HNMe2 adsorbed on bare amorphous HfO2, coverage 0.84 per nm², intact by RPBE-D3//r2SCAN+rVV10 (remark: not checked against measurements; one small patch, and a learned potential made the glass) -> Ead (negative values indicate attraction to the surface) -1.75 eV
Pd on W's site in amorphous W36Si14N50, mean over sites by r²SCAN (remark: a learned potential made the glass) -> atoms-in-molecules (AIM) charge on Pd -0.29 e, Bader region volume of the Pd atom 17.1 Å3, magnetic moment of the palladium atom, m(Pd) 0 μB, nearest-neighbor distance of Pd 2.19 Å
OH-terminated α-cristobalite SiO2(101) with 4.9 single Si-OH groups per nm², band of the O-H stretch of weakly hydrogen-bonded OH bonded to Si (one mode per cell) at the reacting site before the step O-Hf(C5H5)(NMe2)(OH)* + H2O → O-Hf(C5H5)(OH)2* + HNMe2 (earlier: HfCp(NMe2)3 binds at O-H and loses NMe2 as HNMe2, then H2O replaces the grafted group's NMe2 with OH, releasing HNMe2), 1.6 nm² cell by PBEsol -> ⟨d⟩ of the stretching bonds 0.982 Å
reaction TiCpCl3* → TiCl3* + (Cp)* on Al-terminated Al3Ti(110) precovered with 2.9 CH3CH(CH2)CH3 per nm², 1.4 nm² cell by optB88-vdW//rev-vdW-DF2 (remark: the same calculation in rev-vdW-DF2 missed its lab check on clean surfaces' barriers; the program warned about an electronic state; the barrier may be too high, as the path starts above the reactants' lowest state; the layer rearranges into a higher form than its reference, and a lower one may exist; the search may have missed a lower arrangement of the layer) -> energy barrier for the surface reaction from the adsorbed initial state 1.81 eV
clean Pt(111) surface, I atom (bonded to 3 Pt of the surface; one of 2 alike) of reacted SiH2I2 (split into SiH (on Pt), H (on Pt) and 2 × I (on Pt)), coverage 0.94 per nm² by r2SCAN ΔSCF on r2SCAN+rVV10 geometries (remark: not checked against measurements; other products may be lower) -> BE(I 3d5/2) + Φ(adsorbate-free surface) − BE(I 3d5/2, I bonded to Si in SiH2I2 gas) -1.29 eV, I 3d5/2 BE shift, initial-state part (adsorbate-free surface WF added, reference: I bonded to Si in gas-phase SiH2I2) 2.06 eV, electronic relaxation part of the work-function-corrected iodine 3d5/2 XPS shift vs. I attached to Si in SiH2I2 vapour (Φ of the adsorbate-free surface added) -3.35 eV
amorphous Ga-Zn mixed oxide with a molar Ga-to-Zn ratio of 1:1, O atom (neighbours Ga at 1.93 Å (which has 4 O), Ga at 1.94 Å (4 O), Ga at 1.97 Å (4 O), Zn at 2.20 Å (4 O); 1.89 Å from the defect) at an O vacancy (charge +2; the missing O was bonded to 2 Ga and 1 Zn; nearest metals Ga at 1.7 Å, Ga at 2.0 Å, Zn at 2.3 Å, Ga at 2.6 Å and Ga at 2.7 Å) by LAK on r2SCAN geometries (remark: such values missed their lab check; a learned potential made the glass; the sign means little, as η is near 1) -> NQCC C_Q for ¹⁷O -2.69 MHz, electric field gradient asymmetry parameter 0.81
zinc oxide, indium atom occupying a zinc lattice site next to an oxygen vacancy, net spin 1 μB at charge +2 and 0 μB at charge +1 by HISS (remark: one charge is never the lowest (negative U); the pair isn't bound at some charges; this method missed its lab check) -> double donor level (+2/+1) above Ev 1.09 eV, double donor level (+2/+1) below Ec 2.37 eV
cristobalite-like germanium diselenide in I-42d, boron atom occupying a selenium lattice site by DD-RSH-CAM (remark: a charge may not be stable) -> no-phonon line energy for hole trapping by the defect in charge state -2 2.27 eV, Franck-Condon shift dFC for capture of a hole by a center of charge -2 0.57 eV, Eem (radiative h⁺ capture, initial charge -2) 1.69 eV, FWHM at room temperature of the luminescence from hole capture by a centre of charge -2 0.41 eV
dissociation of adsorbed CH into C* and H* on Ir(100) by RPBE//rev-vdW-DF2 (remark: not checked against measurements) -> energy of reaction with all species adsorbed separately 0.14 eV
cadmium telluride, zirconium atom occupying a cadmium lattice site, charge +2, atom: Te with 1 Zr at 2.78 Å and 3 Cd at 2.98 Å, 2.8 Å from the defect by PBEsol ΔSCF on r2SCAN geometries (remark: such values missed their lab check, which had only other elements) -> Te 3d binding energy shift with respect to the pristine bulk 0.69 eV
a shorted capacitor of polar (Pca21) Hf0.5Zr0.5O2 (001) between Ta-ended TaN(111) electrodes, 8 cation planes thick, ordered alloy, rock-salt TaN strained to fit the film, abrupt single-domain model, polarization counted from cubic fluorite, with 1/2 O added and 1/2 H added for each outermost cation at its top interface, at the top electrode by spin-polarized r2SCAN+rVV10 on geometries relaxed without spin (remark: the same calculation in r2SCAN+rVV10 missed its lab check; an electrode reconstructed; includes any change in the interface's bonding) -> Φn(P away from electrode) − Φn(P toward electrode) -1.03 eV
AlN(10-10) with one NH2 on each surface Al atom and one H on each surface N atom, W atom (bonded to 6 F, and to N of the surface) of intact adsorbed WF6, coverage 1.08 per nm² by HSE06 ΔSCF on r2SCAN+rVV10 geometries (remark: not checked against measurements; at best metastable, as a reacted form is lower; a bond of the surface opens; less sure, as electrons probably drifted into a level that the hole pulls down; less sure for a transition metal in a compound) -> W 4f7/2 binding energy shift relative to W bonded to 6 F in gas-phase WF6 -5.51 eV
amorphous Ga2O3, O atom (bonded to 3 Ga; 3.04 Å from the defect) at interstitial H (charge -1; as H on metal; nearest metals Ga at 1.6 Å, Ga at 1.8 Å, Ga at 2.8 Å, Ga at 2.8 Å and Ga at 3.0 Å) by HSE06 on r2SCAN geometries (remark: such values missed their lab check; a learned potential made the glass; usually not the lowest form at this charge; includes a lasting rearrangement of the glass) -> NQCC C_Q for ¹⁷O 5.03 MHz
a-In–Ga–Zn–O with cation ratio In:Ga:Zn = 2:3:1, O atom (bonded to 1 In, 1 Ga and 2 Zn; to 1 In, 1 Ga and 1 Zn without the defect; 3.99 Å from the defect) at interstitial H (charge -1; as a hydroxyl; nearest metals Zn at 2.3 Å, Ga at 2.5 Å, In at 2.7 Å, In at 3.0 Å and Ga at 3.1 Å) by r²SCAN (remark: such values missed their lab check; a learned potential made the glass; it may ionize in a larger cell; metals trap two of the electrons, and in HSE06 such forms are almost never as stable as charge +1; includes a lasting rearrangement of the glass; the sign means little, as η is near 1) -> NQCC C_Q for ¹⁷O 2.80 MHz, electric field gradient asymmetry parameter 0.90
a-In–Ga–Zn–O with cation ratio In:Ga:Zn = 1:3:6, O atom (neighbours Zn at 1.85 Å (which has 3 O), Ga at 1.96 Å (5 O), Zn at 1.98 Å (4 O), Zn at 2.10 Å (4 O); 3.27 Å from the defect) at an O vacancy (charge 0; the missing O was bonded to 4 Zn; nearest metals Zn at 1.6 Å, Zn at 1.8 Å, Zn at 1.9 Å, Zn at 2.6 Å and Ga at 3.5 Å) by HSE06 ΔSCF on r2SCAN geometries (remark: not checked against measurements; a learned potential made the glass) -> ΔEB(O 1s) with respect to the pristine-film O average -0.35 eV
*Si2H6 → *SiH3SiH2 + *H on Mo(110) predosed with bromine to 3.6 atoms nm⁻², 1.12 nm² cell by r2SCAN+rVV10//rev-vdW-DF2 (remark: the same calculation in rev-vdW-DF2 missed its lab check on clean surfaces' barriers; an adsorbate has partly split; it may split as it lands; a reactant or product has no intact minimum; further bonds break past the saddle) -> energy barrier for the surface reaction from the adsorbed initial state 0.04 eV